At the r2SCAN+rVV10 level, the reaction Hf-O + H2 → Hf-H + H-O of one molecule with one Hf-O bond in amorphous HfO2 (at one 1.92 Å bond picked for a low transition state, with the attacked Hf bonded to 7 O, and the leaving O to 2 Hf at an angle of 113° to the bond, at the transition state) (remark: a learned potential made the glass; other bonds change too; the attacked bond doesn't fully break; a higher saddle may lie on the way) shows a Bader charge of the attacked Hf of 2.62 e, a Bader charge of the leaving O of -1.25 e, a Bader charge of the molecule's attacking H of -0.45 e and a Bader charge of the transferred H of 0.44 e.

According to r2SCAN+rVV10, Co-doped antipolar orthorhombic Pbca ZrO2 with 9.38% Co on the cation sites and 4.69% charge-compensating O vacancies on the O sites (fully relaxed, single Zr29Co3O61 SQS) has an effective coordination number of Co of 5.1, a mean bond length of Co of 2.076 Å, an effective coordination number of Zr of 6.6, a mean bond length of Zr of 2.140 Å, an effective coordination number of O of 3.4 and a mean bond length of O of 2.136 Å.

At the r2SCAN+rVV10 level, the polar o-phase of Hf0.5Zr0.5O2 (Pca2_1) with Si substituting 3.12% of the cations and 1.56% of the O sites left vacant without charge compensation (zero external stress, one Zr16Hf15SiO63 SQS supercell, one domain, index 1 for the long axis and 3 for the polar axis, pointing along P relative to fluorite) (remark: not checked against measurements) shows an elastic constant C11 of 358 GPa, an elastic constant C22 of 371 GPa, an elastic constant C33 of 372 GPa, an elastic constant C23 of 121 GPa, an elastic constant C13 of 104 GPa and an elastic constant C12 of 131 GPa.

According to ωB97X-D3(BJ), gaseous GaH2(NEt2)⁺ (doublet, cation of: (diethylamido)dihydridogallium) has a Ga-H distance (center to ligand) of 1.540 Å, a Ga-N distance of 1.988 Å, a H-Ga-H angle of 142 degrees and a H-Ga-N angle of 109 degrees.

At the r2SCAN with HSE06 band edges level, a Si_i center in rhombohedral AlF3 (using elemental reference phases for the atomic chemical potentials) (remark: a lower state may be missing; an unsure finite-size correction; not checked against measurements) shows a formation energy with Fermi level in mid gap of 4.90 eV and a most stable charge with Fermi level in mid gap of 2 e.

According to B3LYP-D4/C-PCM, HBr-mediated Ga–As bond scission in the GaAs model cluster GaCl2(H2O)-AsH2 in water (3 more waters included explicitly, 1 mol dm⁻³ etchant with its components already associated, metal first takes up the new ligand) (remark: this method missed its lab check; the metal has fewer neighbors than in many solids, so may react far more easily than its film; the metal may hold too few waters; ωB97M-V's barriers on metals are below measured ones) has a Gibbs energy rise at 25 °C (between the two points that set ωB97M-V's barrier) of 34.6 kJ/mol.

According to DD-r2SCAN, a F_O-H_i pair in ordered Hf0.5Zr0.5O2 [#7] (ordered alloy, ground-state structure in each charge state) (remark: not checked against measurements) has a lowest principal value of the elastic dipole (positive if it expands the crystal) (charge 0) of -1.4 eV, a middle principal value of the elastic dipole (positive if it expands the crystal) (charge 0) of 3.6 eV and a highest principal value of the elastic dipole (positive if it expands the crystal) (charge 0) of 8.6 eV.

At the PBE0-D3(BJ)/SMD//B3LYP-D4 with 12 explicit outer waters level, the protolytic equilibrium [Ni(C6H6O7)(H2O)3] ⇌ [Ni(C6H5O7)(H2O)3]⁻ + H⁺ in aqueous medium (ligand, in any protonation state: citrate) (remark: the same calculation in ωB97M-V/SMD missed its lab check; the method's mean absolute error on like measurements is 2.2 log units) shows a pKa at 25 °C of 2.4.

At the GGA-PBEsol level, ScCuGe [P-62m] (r2SCAN structure) shows a product ρλ of resistivity and mean free path (constant mean free path, along a) of 71.4 ×10⁻¹⁶ Ω m², a product ρλ of resistivity and mean free path (constant mean free path, along c) of 31.1 ×10⁻¹⁶ Ω m² and a product ρλ of resistivity and mean free path (constant mean free path, from the conductivity's mean over directions) of 49.9 ×10⁻¹⁶ Ω m².

According to HSE06 on r2SCAN geometries (VASP), Si on P's site at the coherent twin boundary on (111) in GaP [F-43m] (a rotation twin, charge -1) (remark: not checked against measurements; uncertain by about 0.005 eV from the potential step across the fault) has a segregation energy (on the site nearest the fault plane, negative if bound, from the side of the polar fault on which the guest's energy is lower) of 0.007 eV and a segregation energy (on the lowest site near the fault, negative if bound, from the side of the polar fault on which the guest's energy is lower) of -0.001 eV.

At the rev-vdW-DF2 level, C2H5 adsorbed on the Si-precovered (15.4 nm⁻²), Co/Si-terminated (100) surface of CoSi (periodic surface cell of 1.17 square nanometres) (remark: this method missed its lab check on clean surfaces; the surface itself rearranges; the layer rearranges into a higher form than its reference, and a lower one may exist) shows a formation energy (against CH4(g) and H2(g)) of 0.34 eV and a change in adsorption energy from the clean surface (positive if weaker) of -0.41 eV.

At the r²SCAN level, N occupying the oxygen site in underdense a-InGaZnO4 (ρ = 5.24 g cm⁻³) (on a host O site, original nearest neighbours Ga (1.86 Å), Ga (1.88 Å) and Zn (2.04 Å)) (remark: a learned potential made the glass; not checked against measurements, and a related check on crystals missed; one site in one model) shows a reaction energy of filling the O vacancy (negative if favourable) (from ½N2, charge 0 when empty and -1 when filled, Fermi level at the conduction band minimum) of -0.21 eV and a reaction energy of filling the O vacancy (negative if favourable) (from ½N2, charge +2 when empty and -1 when filled, Fermi level at the conduction band minimum) of 0.92 eV.

According to unimolecular rate theory on CCSD(T)//PBE0-D3(BJ), gaseous MoF5 (10 Pa in 100 Pa of N2) (remark: the same calculation in ωB97M-V missed its lab check on main-group rates; faster routes may be missing) has a log10 of an upper bound on the total one-step unimolecular decomposition rate in s⁻¹ (100 °C) of -38.9, a log10 of an upper bound on the total one-step unimolecular decomposition rate in s⁻¹ (200 °C) of -25.3, a log10 of an upper bound on the total one-step unimolecular decomposition rate in s⁻¹ (300 °C) of -17.9 and a log10 of an upper bound on the total one-step unimolecular decomposition rate in s⁻¹ (400 °C) of -12.8.

According to rev-vdW-DF2 on r2SCAN+rVV10 geometries, one HCl molecule in amorphous Si4O5N2 (at one cell's lowest site, centred 3.09 Å from the nearest atom of the undisturbed glass, closest contact H to O 1.89 Å) (remark: not checked against measurements; a learned potential made the glass; for the intact gas, which may also react with the glass) has a solution energy (from the free gas, negative if bound) of -0.44 eV.

According to r2SCAN+rVV10//rev-vdW-DF2, an adlayer of atomic C on Si-terminated TaSi2(10-12) (1.53 nm² cell) (remark: not checked against measurements; the surface itself rearranges; lies above a mixture of thinner and denser layers in rev-vdW-DF2) has a mean formation energy per adsorbate (7.9 per nm², against CH4(g) and H2(g)) of 2.29 eV and a mean formation energy per adsorbate (9.8 per nm², against CH4(g) and H2(g)) of 2.30 eV.

At the r²SCAN level, an O atom (neighbours Zn at 1.91 Å (which has 3 O), Zn at 1.93 Å (4 O), Zn at 2.00 Å (4 O), Zn at 2.01 Å (3 O); 3.84 Å from the defect) at an O vacancy holding one H (charge 0; as H on metal; the missing O was bonded to 1 Ga and 3 Zn; nearest metals Zn at 1.8 Å, Ga at 1.9 Å, Zn at 2.2 Å, Zn at 2.7 Å and Zn at 3.5 Å) in In-Ga-Zn oxide (amorphous, 1:3:6 metal atomic ratio) (remark: not checked against measurements; a learned potential made the glass; it may ionize in a larger cell; this form is never the stable one in HSE06) shows an isotropic ¹⁷O hyperfine coupling of -94.0 MHz, a principal ¹⁷O hyperfine value (smallest in size) of -81.0 MHz, a principal ¹⁷O hyperfine value (middle in size) of -82.0 MHz and a principal ¹⁷O hyperfine value (largest in size) of -119 MHz.

At the rev-vdW-DF2 level, the reaction Ru(acac)2(CO)2* → Ru(CH3C(O)CC(CH3)O)(acac)(CO)2* + H* on Ru/Si-terminated CsCl-type RuSi(110) (acac: acetylacetonate) shows a C-H distance in the transition state (breaking bond) of 1.67 Å, a magnitude of the transition state's imaginary frequency (rigid slab) of 816 cm-1, a net Bader charge on the adsorbate in the transition state of -1.79 e and a zero-point correction to the forward barrier of -0.18 eV.

At the RPBE + transition-state theory with a kT/h prefactor level, a near-interface Si dangling bond with three N back-bonds at Si3N4 on both polar faces of Al0.25Ga0.75N (5.1 Å into the amorphous Si3N4 from interface 2, the N face, (000-1), of Al0.25Ga0.75N against Si3N4, total charge 0, reaction: Si-H + H′2 → Si-H′ + HH′) (remark: one path at one site in one model; the products have a lower arrangement; not checked against measurements) shows a log10 of the zero-point-corrected reverse rate per second (at 125 °C) of 7.7 and a log10 of the zero-point-corrected reverse rate per second (at 400 °C) of 10.1.

At the GGA-PBEsol level, boron-doped wurtzite AlN (16.7% of cation sites) ((0001) film, +2% epitaxial strain, one Al40B8N48 SQS supercell) (remark: not checked against measurements) shows a static permittivity perpendicular to c (at fixed strain) of 9.88 and a static permittivity along c (at fixed strain) of 10.83.

At the PBEsol on r2SCAN geometries level, a Ni_Ti center in Ti2N [#136] (remark: not checked against measurements) shows a solution energy (against bulk Ni and bulk Ti) of 2.56 eV.

According to a collision-limit estimate on ωB97M-V//PBE0-D3(BJ), the gas-phase reaction AuMe3(PF3) → AuMe3 + PF3 (remark: not checked against measurements) has a log10 of an upper bound on the high-pressure rate constant in s⁻¹ (200 °C) of 6.4, a log10 of an upper bound on the high-pressure rate constant in s⁻¹ (300 °C) of 8.5 and a log10 of an upper bound on the high-pressure rate constant in s⁻¹ (400 °C) of 9.9.

At the ωB97M-V/SMD//B3LYP-D4 level, the aqueous cleavage of the Si-O bond of Si(OSiH3)2(CH3)-OSiH3 (a cluster model of a low-k organosilicate) by HO2⁻ (keeping its O-O bond) (1 M etchant, 3 more waters treated explicitly, associative channel) (remark: this method missed its lab check; the change with temperature is unreliable) shows a Gibbs energy barrier at 80 °C (largest rise from the reactants or any minimum reached first) of 68.7 kJ/mol and a log10 of the Eyring rate per bond in s⁻¹ (80 °C, 1 mol/L of etchant) of 2.7.

At the r2SCAN+rVV10 level, P21/c ZrO2 with 6.25% of the cations replaced by Sc, charge-balanced by O vacancies at 1.56% site concentration (in-plane cell vectors of the polar phase's (001) plane scaled by -2% biaxial strain, own orientation of lowest energy, one special quasi-random Zr30Sc2O63 cell) shows a density of 5.854 g/cm³ and an effective polar phonon frequency of 369 cm-1.

According to r2SCAN+rVV10//rev-vdW-DF2, the decomposition of adsorbed CH3CH2CH2 to adsorbed CH3CH2CH and adsorbed H on silicon-terminated TiSi(210) (indexed with b < c < a) (remark: not checked against measurements) has a reaction energy (each species adsorbed separately) of -0.25 eV.

According to r²SCAN, ZnO [#186] (wurtzite phase, under pure shear stress on the (0001) plane in the [2-1-10] direction) has a strain energy (at 21% shear strain) of 57.5 meV/atom, a strain energy (at 24.5% shear strain) of 75.9 meV/atom, a strain energy (at 26.7% shear strain) of 87.9 meV/atom, a strain energy (at 28% shear strain) of 95.0 meV/atom, a strain energy (at 29.8% shear strain) of 104.6 meV/atom and a strain energy (at 31.5% shear strain) of 113.9 meV/atom.

According to r²SCAN, a Zn atom (bonded to 4 O at 1.92 to 2.01 Å) in amorphous indium zinc oxide with an atomic In:Zn ratio of 1:5 (defect-free, melt-quenched sample 1) (remark: such values missed their lab check; a learned potential made the glass) has a quadrupole coupling C_Q of ⁶⁷Zn of 31.0 MHz and a field-gradient asymmetry η of 0.43.

According to ωB97X-D3(BJ), gaseous In(SH)⁺ (doublet, cation of: (sulfanyl)indium) has a In-S distance of 2.429 Å.

At the rev-vdW-DF2 level, an ordered monolayer of the carboxylic acid C13H10O2 (R-COOH → RCOO* + H*, R = biphenyl-4-yl, H* on a surface anion) on WO3(001) (monoclinic, clean surface) (molecular coverage 3.69 nm⁻², 2 per periodic cell) (remark: this kind of calculation missed its lab check; such changes were mostly too negative; protons moved, so the layer isn't quite the equation's product) shows a change in work function on coating (the step in the vacuum level, with no band bending) of -2.31 eV.

At the HISS level, one H trapped in an O vacancy in amorphous In2O3 (averaged over sites) (remark: a learned potential made the glass; not checked against measurements; only 7 of 21 sites gave a value; leaves out levels buried in the valence band, so may be too shallow; some of its traps are shallow in r2SCAN, and may ionise in a larger cell) shows a filled Kohn-Sham defect level relative to the conduction band minimum (charge -1) of -0.80 eV.

At the HSE06 on r2SCAN+rVV10 geometries level, P21/c HfO2 with 18.8% of the cations replaced by In, charge-balanced by O vacancies at 4.69% site concentration (fully relaxed, single Hf26In6O61 SQS) (remark: not checked against measurements) shows an energy relative to the polar Pca21 phase of -64.4 meV per formula unit.

According to transition-state theory on optB88-vdW//r2SCAN+rVV10 (no better than guessing on published processes), the initial uptake of tricarbonyl(cycloheptatriene)molybdenum after the inhibitor acetic acid (100 Pa; a full layer wherever it stays) on bare TiN(100) vs. amorphous Al2O3 (7.2 OH nm⁻²) (under 10 Pa of precursor) (remark: r2SCAN+rVV10 missed its lab check on sticking probabilities; first steps on ideal surfaces, not a film's selectivity; one patch of a glass that a learned potential made; the slab has a lower form; this approach missed its lab check on selectivity; uptake on Al2O3 is rough; uptake on TiN(100) may be too low) has a log10 of the uptake rate on TiN(100) over that on Al2O3 (150 °C) of -30.9, a log10 of the uptake rate on TiN(100) over that on Al2O3 (250 °C) of -25.5 and a log10 of the uptake rate on TiN(100) over that on Al2O3 (350 °C) of -21.8.

According to HSE06 on r2SCAN geometries, an O atom (bonded to 2 In and 1 Ga; 1.91 Å from the defect) at interstitial H (charge +1; as a hydroxyl; nearest metals In at 2.5 Å, In at 2.7 Å, Ga at 2.7 Å, In at 2.8 Å and In at 2.9 Å) in In-Ga-Zn oxide (amorphous, 10:1:1 metal atomic ratio) (remark: such values missed their lab check; a learned potential made the glass; includes a lasting rearrangement of the glass) has a quadrupole coupling C_Q of ¹⁷O of 5.07 MHz.